DFT results

Compound; Space group; Case; Functional; Remark; Result
bare Mo(110) versus amorphous Ta2O5 with 4.7 OH per nm²; -; "initial uptake of MoCl5 after the inhibitor 3-hexyne (100 Pa; a full layer wherever it stays), precursor at 10 Pa"; transition-state theory on r2SCAN+rVV10 (no better than guessing on published processes); "this method missed its lab check on sticking probabilities; first steps on ideal surfaces, not a film's selectivity; one patch of a glass that a learned potential made; the limits are for a further step that takes 1 s or no time; the slab has a lower form; this approach missed its lab check on selectivity; uptake on Mo(110) is rough; uptake on Ta2O5 may be too high"; "lower bound on the base-10 logarithm of the uptake rate on Mo(110) relative to Ta2O5 at 400 °C -2.4; lower bound on the base-10 logarithm of the uptake rate on Mo(110) relative to Ta2O5 at 550 °C -5.2; upper estimate of log10 of the uptake rate on Mo(110) relative to Ta2O5 at 400 °C 0.0; upper estimate of log10 of the uptake rate on Mo(110) relative to Ta2O5 at 550 °C 0.0"
an intermediate of the gas-phase addition VOCl3 + BH3 → VH(BH2O)Cl3; -; singlet, with both the old and the new bonds; PBE0-D3(BJ)//ωB97X-D3(BJ); not checked against measurements; enthalpy at 298 K with respect to the infinitely separated reactants -47.3 kJ/mol
gas-phase dissociation 4-FC6H4NH2⁺ → C6H6N (SMILES Nc1cc[c]cc1) + F⁺; -; parent molecule: 4-fluoroaniline; ωB97M-V//ωB97X-D3(BJ); not checked against measurements; reaction energy for dissociation at 0 K 15.36 eV
Pca21-phase HfO2 doped with 3.12% Y and 3.12% Gd (cation-site basis) and containing 1.56% compensating O vacancies (O-site basis); -; stress-free, single Hf30YGdO63 special quasirandom structure, collective polarization reversal through the nonpolar tetragonal intermediate; DFT (PBEsol); "the same calculation in r2SCAN+rVV10 missed its lab check; the tetragonal structure is distorted; real films switch at far lower fields"; "homogeneous-switching coercive field from the path's steepest slope, forward 15.7 MV/cm; theoretical intrinsic coercivity from the steepest slope of the polarization-reversal path, backward 11.8 MV/cm"
H-terminated Si(110) (one H per surface Si atom); -; etch step (*Si)(*SiH)2Si(OH) + H2O(g) → (*SiH)2Si(OH)2 + *SiH (H2O breaking the Si-Si back bond), supercell cross-section 1.25 nm²; r2SCAN+rVV10; its k-points omit Γ, so the gap may be too wide; "computed thin-slab bandgap (before the etch step, surface states included) 2.07 eV; computed band gap of the thin slab at the transition state, including surface states 1.95 eV; computed band gap of the thin slab with adsorbed products, including surface states 2.11 eV"
HfZrO4 (hafnium zirconate); Cmmm; substitutional P impurity at the Hf site; DFT (r2SCAN); -; "Bader charge of the P atom in charge state +1 3.83 e; Bader charge of the P atom in charge state -1 2.30 e"
BF* dissociation to B* and F* on the Rh(211) surface; -; -; optB88-vdW//rev-vdW-DF2; the same calculation in rev-vdW-DF2 missed its lab check; activation energy (Ea) relative to the adsorbed reactant state 1.63 eV
AlMe3 adsorbed on GaAs(100)-(2×2), ending in As dimers with one H each; -; non-dissociative adsorption, θ = 0.78 nm⁻²; ωB97M-V//r2SCAN+rVV10; not checked against measurements; adsorption energy with respect to half a free trimethylaluminium dimer -0.46 eV
amorphous Ga-Zn-O with Ga:Zn = 5:1; -; O atom (neighbours Ga at 1.79 Å (which has 4 O), Ga at 1.88 Å (4 O), Ga at 1.91 Å (5 O)), quenched sample no. 2, free of defects; DFT (r2SCAN); "not checked against measurements; a learned potential made the glass"; initial-state O 1s core-level binding energy shift relative to the O average in the defect-free film 0.72 eV
4H-carborundum; P63mc; complex formed by a H interstitial and a substitutional Ge impurity at the Si site, 4H polytype, charge +1, on the Si site with 4 C at 1.89 to 1.90 Å, atom: Ge with 4 C at 1.94 to 2.04 Å, part of the defect; HSE06 ΔSCF on r2SCAN geometries; such values missed their lab check; Ge 2p core-level binding energy shift relative to substitutional Ge on the Si site in charge state 0 0.97 eV
CH3CC/γ-TiAl(110) (Al-terminated); -; -; optB88-vdW//rev-vdW-DF2; the same calculation in rev-vdW-DF2 missed its lab check; formation energy referenced to gas-phase CH4 and H2 2.56 eV
crystalline FeCl2; C2/m; etch reaction FeCl2(s) + CO(g) → FeCl2(CO)(g); RPBE//r2SCAN+rVV10; only r2SCAN+rVV10 has a lab check's verdict; overall reaction energy per atom removed -0.04 eV